Computed values

W [Pm-3n], Si interstitial (Siᵢ)
functional: PBEsol on r²SCAN geometries
remark: not checked against measurements
heat of solution of Si from bulk silicon: 5.02 eV

gas-phase ion-pair formation e⁻ + SbCl₃(py) → SbCl₂(py)⁺ + Cl⁻ + e⁻, py: pyridine
functional: PBE0-D3(BJ)//ωB97X-D3(BJ)
remark: not checked against measurements
thermodynamic energy threshold E_thr at 0 K: 5.87 eV

bixbyite In2O3 [Ia-3], W on In's site next to a vacancy of In, charge +1, spin 1/2, on the In site with 6 O at a mean 2.18 Å and the In site with 6 O at a mean 2.19 Å, about C1 symmetry, nucleus: O with 4 In at 2.16 to 2.22 Å, 2.66 Å from the atom with the most spin
functional: PBEsol on HSE06 geometries
remark: this charge is never the stable one; the sign means little, as η is near 1
e²qQ/h for ¹⁷O: -1.42 MHz

Rh [Fm-3m], Sb randomly substituted for Rh, N_defects/N_sites = 12.0/100
functional: r²SCAN on PBEsol geometries
density of states at the Fermi level: 1.2 states/(eV atom)

GaN [F-43m], (111)[1-10] shear loading, all other σ_ij = 0
functional: r²SCAN
strain along the plane normal under 21% shear: -0.5 %
strain along the plane normal under 24.5% shear: -0.7 %
strain along the plane normal under 28% shear: -1.1 %
strain along the plane normal under 31.5% shear: -1.3 %
strain along the plane normal under 35% shear: -1.6 %
strain along the plane normal under 36.5% shear: -1.7 %

polar orthorhombic (Pca21) HfO₂ with Ca on 3.12% of the cation sites and Mo on 3.12% of the cation sites, zero stress, one Hf₃₀CaMoO₆₄ special quasirandom structure (SQS)
functional: LDA
tr(ε^S)/3 (static, relative): 22.2
ε_11^S (static, a = long axis): 20.1
static dielectric tensor component ε_22 at constant strain: 24.3
ε_cc(0) at fixed strain, c being the polar axis: 22.1

a-In–Ga–Zn–O with cation ratio In:Ga:Zn = 2:3:1, Ga atom (bonded to 5 O; 2.76 Å from the defect) at an O vacancy (charge 0; the missing O was bonded to 2 In and 2 Ga; nearest metals Ga at 1.6 Å, In at 1.8 Å, In at 2.5 Å, Ga at 2.8 Å and Zn at 2.9 Å)
functional: HSE06 on r²SCAN geometries
remark: such values missed their lab check; a learned potential made the glass
⁷¹Ga quadrupolar coupling constant C_Q: 15.2 MHz

GaAs, Ga–Ga defect pair (Ga_As–Ga_As), charge -1, spin 1/2, about C1 symmetry, nucleus: Ga with 4 Ga at 2.37 to 2.53 Å, part of the defect, 3.59 Å from the atom with the most spin
functional: DD-PBE0 on HSE06 geometries
remark: sensitive to the k-mesh
Voronoi spin population of the atom: 0.012 electrons

all-amorphous Al₂O₃-on-SiO₂ stack, O atom (bonded to 3 Al at 1.78 to 1.89 Å; 3.0 Å from the defect's centre; 3.1 Å into the amorphous Al2O3 from the interface) at an O vacancy with added 2 H (charge 0; 1.3 Å into the amorphous Al2O3 from the interface) in a stack
functional: PBEsol ΔSCF on HSE06 geometries
remark: atoms' shifts narrowly missed their lab check; one small model of the interface
O 1s CLS vs. mean BE inside defect-free a-Al₂O₃: -0.39 eV
O 1s ΔBE (initial-state part, ref. mean BE inside a-Al₂O₃ without the defect): -0.14 eV
final-state term in ΔE_B(O 1s), taking the interior mean of the defect-free amorphous Al₂O₃ as zero: -0.25 eV

SiH₂Cl₂* dissociation to SiHCl₂* + H* over Si-precovered, Si-terminated NbSi₂(10-12) (13.7 adatoms/nm²), in-plane cell area 1.53 nm²
functional: harmonic transition-state theory on rev-vdW-DF2
remark: this method missed its lab check on clean surfaces' barriers; the layer has a lower arrangement that the search missed; the surface itself rearranges
decadic logarithm of the forward rate coefficient in s⁻¹ at 200 °C: 6.2
decadic logarithm of the forward rate coefficient in s⁻¹ at 300 °C: 7.2
decadic logarithm of the forward rate coefficient in s⁻¹ at 400 °C: 7.8
log10 of the reaction probability per gas-surface collision at 300 °C: -4.9

gas-phase DEA reaction ZrCl₃(O₂CH) + e⁻ → ZrCl₂(O₂CH) + Cl⁻
functional: CCSD(T)//ωB97X-D3(BJ)
remark: not checked against measurements
thermodynamic energy threshold E_thr at 0 K: 1.20 eV

alpha-Al₂O₃ [R-3c], W interstitial (Wᵢ), charge +2, spin 1, about S6 symmetry, nucleus: Al with 6 O at 1.82 to 2.00 Å, 3.71 Å from the atom with the most spin, mean of 6 alike
functional: HSE
remark: the isotropic part lacks core polarization
²⁷Al principal hyperfine constant A_ii (smallest in magnitude): 3.79 MHz
aluminum-27 A-tensor principal value ranked second by magnitude: 3.82 MHz
largest-magnitude principal component of A(²⁷Al): 5.58 MHz

amorphous MgSiO3, reaction Si-O + HBr → Si-Br + H-O of one molecule with one Si-O bond, at one 1.66 Å bond picked for a low transition state and for a low product, with the attacked Si bonded to 4 O, and the leaving O to 1 Si and 2 Mg at angles of 93° and 115° to the bond, before the molecule comes
functional: r²SCAN+rVV10
remark: a learned potential made the glass
Bader charge on Si at the site of attack: 3.20 e
net Bader charge on the departing O: -1.64 e

AlAs [F-43m], under uniaxial compression along [110], all other stress components relaxed
functional: r²SCAN
elastic strain energy per atom under a compressive strain of 0.8%: 0.5 meV/atom
elastic strain energy per atom under a compressive strain of 2%: 3.5 meV/atom
elastic strain energy per atom under a compressive strain of 4%: 14.4 meV/atom
elastic strain energy per atom under a compressive strain of 6%: 33.7 meV/atom
elastic strain energy per atom under a compressive strain of 8%: 62.3 meV/atom
elastic strain energy per atom under a compressive strain of 10%: 101.1 meV/atom

a-Ga-Zn-O (cation ratio Ga:Zn = 5:1), O atom (neighbours Ga at 1.78 Å (which has 4 O), Zn at 1.95 Å (5 O), Zn at 1.97 Å (4 O); 3.54 Å from the defect) at an O vacancy (charge 0; the missing O was bonded to 3 Ga and 1 Zn; nearest metals Ga at 1.6 Å, Ga at 1.8 Å, Ga at 2.1 Å, Zn at 2.7 Å and Ga at 3.5 Å)
functional: r²SCAN with half a core hole
remark: such values missed their lab check; a learned potential made the glass
shift in the O K-edge absorption threshold with respect to the same atom without the defect: -0.08 eV
defect-induced shift of the same atom's O K-edge absorption centroid: 0.03 eV

Zn₂SnO₄ (P₄₁₂₂) with 25% of the Sn sites occupied by Ce (3.1×10²¹ cm⁻³), periodically repeated neutral dopants, lattice constants fixed at the undoped r2SCAN values
functional: r²SCAN
remark: not checked against measurements
average relative change in lattice parameter for an unconstrained cell: 0.832 %
eigenstrain along the c axis: 0.826 %
strain ⊥ c expected on cell optimisation: 0.834 %
Δa/a per unit doping concentration: 2.69 Å³
calculated lattice-strain contribution to the doping-induced band gap change: -0.103 eV

RhSi [Pnma], Ru interstitial (Ruᵢ)
functional: PBEsol on r²SCAN geometries
remark: not checked against measurements; it pushes an atom of Rh off its site
heat of solution of Ru from bulk ruthenium: 3.19 eV

β-Si₃N₄, Ir substitutional on Si (Ir_Si), charge -2, spin 1/2, about C1 symmetry, nucleus: N with 3 Si at 1.73 to 1.78 Å, 3.09 Å from the atom with the most spin
functional: DD-PBE0 on HSE06 geometries
remark: the ground state is unsure
isotropic part of the nitrogen-14 hyperfine tensor: 14.2 MHz
¹⁴N anisotropic hyperfine constant b (A∥ = a + 2b): 2.28 MHz
C_Q(¹⁴N): -2.18 MHz
Voronoi spin population of the atom: 0.057 electrons

reaction RuCp2* → Ru(cyclo[CCHCHCHCH])(Cp)* + H* on Ru/Si-terminated CsCl-type RuSi(110)
functional: rev-vdW-DF2
remark: this method missed its lab check; the barrier may be too low, as DFT didn't follow the whole path
saddle-point energy with respect to the gaseous reactant: -0.25 eV

a single In adatom at a close-packed step of Ag(100)
functional: r²SCAN+rVV10
shortest distance to an Ag atom at the bottom of the step: 2.85 Å
net Bader charge at the bottom of the step: 0.35 e
Hirshfeld spin moment, absolute value, at the step's foot: 0.00 Bohr magnetons

clean Pd(111) surface, C atom (bonded to 3 H and N; one of 6 alike) of intact adsorbed HfCp(NMe2)3, adsorbed at a surface density of 0.95 × 10¹⁴ per cm²
functional: r²SCAN on r²SCAN+rVV10 geometries
ground-state Bader charge of C: 0.31 e
Q_Bader of C (final state, incl. core-hole charge): -0.79 e
core-hole-induced increase in the adsorbate's Bader electron count (overestimates CT): 0.59

gallium on the silicon site near the interface of SiO₂ on polar-face Al₀.₂₅Ga₀.₇₅N, amorphous SiO₂ on Al₀.₂₅Ga₀.₇₅N(0001) (metal polarity), interface 1, 2.3 Å into the SiO₂, O coordination 4
functional: r²SCAN
remark: one site in one model; shallow levels aren't counted
charge state with the lowest formation energy at every Fermi level in the Al₀.₂₅Ga₀.₇₅N gap: -1 e

Ga₇AlAs₈ [F-43m], Si substitutional on As (Si_As), ordered alloy, 16e site, 4 Ga neighbours at a mean 2.46 Å, most favourable growth conditions, Δμ_Si = 0 eV and Δμ_As = -0.9 eV relative to the elements
functional: r²SCAN with HSE06 band edges
remark: not checked against measurements
formation energy at the VBM for charge state -1: 1.02 eV
ΔH_f (E_F = E_VBM + E_g/2): 0.28 eV

α-quartz SiO₂, Hf–Ge defect pair (Hf_Si–Ge_Si), charge -1, spin 1/2, about C1 symmetry, nucleus: Ge with 4 O at 1.79 to 1.96 Å, part of the defect and with the most spin
functional: PBEsol on HSE06 geometries
remark: a lower, rearranged state exists; the isotropic part lacks core polarization
isotropic component of the germanium-73 hyperfine tensor: -739 MHz
anisotropic ⁷³Ge hyperfine coupling constant b (A∥ = a + 2b): -14.5 MHz

AlCl₂I* → AlClI* + Cl* step on a η2-CuAl(001) slab with Al/Cu termination, Miller indices referred to axes b < c < a
functional: rev-vdW-DF2
remark: this method puts whole depositions too far uphill
reaction energy relative to isolated adsorbed species, without coadsorbate interactions: 0.07 eV

Ge₄Se₃S [P-1], Co interstitial (Coᵢ), ordered phase of the alloy
functional: r²SCAN+rVV10
remark: this charge state isn't settled
shortest Co–Ge separation, defect charge +2: 2.27 Å

hexafluorobutadiene adsorbed on bare TiN(111), ending in Ti, molecularly adsorbed at 1.08 per nm²
functional: rev-vdW-DF2
remark: the same calculation in r2SCAN+rVV10 missed its lab check; at best metastable, as a reacted form is lower in r2SCAN+rVV10
adsorption energy (negative if bound): -0.45 eV

gas-phase protolysis ScCp2Cl + HCOOH → Sc(HCOO)Cp2 + HCl
functional: ωB97M-V//ωB97X-D3(BJ)
Eckart tunneling correction factor for the highest transition state at 100 °C: 1
Eckart tunneling correction factor for the highest transition state at 200 °C: 1
Eckart tunneling correction factor for the highest transition state at 300 °C: 1
Eckart tunneling correction factor for the highest transition state at 400 °C: 1

rutile GeO₂ [P4₂/mnm], Au substitutional on Ge (Au_Ge), M_tot = 0 μ_B at q = +1, M_tot = 1 μ_B at q = 0, metastable state at q = 0
functional: HSE
remark: such values missed their lab check
luminescence band width at 0 K for capture of a hole by the defect with charge 0: 0.63 eV

unsupported (101) nanosheet comprising 6 cationic layers of t-HfO₂ (P42/nmc), indexed on a 3.6 × 3.6 × 5.2 Å cell, with 2 H2O taken up on each face, doped with 2 La for Hf and 1 O vacancy per 45 Å² cell, dopants in the second cation layer at the face with the lower vacuum level before doping
functional: r²SCAN+rVV10
remark: not checked against measurements
avg. effective CN of La: 7.15
average La–ligand distance in the first coordination shell: 2.462 Å
average net Bader charge per La atom: 2.16 e
La–La NN distance: 3.60 Å
minimum La–oxygen vacancy separation: 1.85 Å
average change in bond vectors far from the dopants: 0.13 Å

(CH₃)₃CNH₂* → CH₃C(CH₂)(CH₃)NH₂* + H* on Ru(0001) precovered with 1.3 hfac nm⁻², 1.59 nm² cell, hfac: hexafluoroacetylacetonate
functional: optB88-vdW//rev-vdW-DF2
remark: the same calculation in rev-vdW-DF2 missed its lab check on clean surfaces' barriers
barrier height from the adsorbed reactant to the transition state: 0.62 eV

short-circuited Pt(111)/wurtzite Al₀.₆₇Sc₀.₃₃N(0001)/Pt(111) capacitor, 8 cation planes thick, ordered alloy with zigzag chains of the rarer cation, fcc Pt strained to fit the film, abrupt single-domain model, with Ta in place of the metal of the electrode's first plane at its top interface, polarized away from the top interface, at the interface that the polarization points toward
functional: r²SCAN+rVV10
remark: not checked against measurements; an electrode reconstructed
areal number density of film Al to electrode Pt contacts: 10.9 per nm²
smallest interatomic separation between film-side Al and electrode-side Pt: 2.50 Å
avg. contact length, film Al to electrode Pt: 2.70 Å
areal number density of film Sc to electrode Pt contacts: 14.5 per nm²
smallest interatomic separation between film-side Sc and electrode-side Pt: 2.70 Å
avg. contact length, film Sc to electrode Pt: 3.11 Å